DFT results

DFT-r2SCAN predicts that Cu4TiTe4 (I-42m) (+1.5% uniaxial strain along [110]) has a lowest optical phonon frequency at Γ (imaginary shown as negative) of 63.50 cm^-1, a mean electronic dielectric constant ε∞ of 11.79 and a zero-frequency electronic refractive index (directional average) of 3.434.
WC gives BaCaW₂O₈ (I4̄) (remark: doubtful) a CBM effective mass of 2.10 m₀.
DFT-r2SCAN gives ZnAlBO₄ (I4̄) (pressure: 12 GPa) (remark: without LO-TO splitting) a maximum zone-center phonon frequency (no LO-TO splitting) of 994 cm^-1.
DFT-r2SCAN predicts that BeCd₂ZnTe₄ (R3m) ((0001) biaxial strain, ε∥ = +3%, ε⊥ = 0) has a lowest optical phonon frequency at Γ (imaginary shown as negative) of 28.36 cm^-1.
PBEsol+D3(BJ) gives Be₂HgZnTe₄ (P3m1) a direction-averaged hole mass mh (harmonic mean) of 0.226 m₀.
DFT-PBEsol gives Mg4Nb2PdAu5 (I4/mmm) a formation energy from the elements of -0.4 eV per atom.
EAM (force field) predicts that MoCuAl2 (P4/mmm) (remark: doubtful: it relaxed to a cell whose proportions differ from the given one's by over 8%) has a cell volume per atom of 16 Å³ per atom.
DFT-PBEsol gives Ta2Ti4C3N3 (P3m1) a lowest optical phonon frequency at Γ (imaginary shown as negative) of 75.16 cm^-1, an ab-plane electron-phonon resistivity at 300 K of 42.81 micro-ohm cm, a phonon-limited resistivity along the c axis at 300 K of 35.33 micro-ohm cm, a total EPC strength λ of 0.500 and an electron mean free path λ (300 K) of 4.904 nm.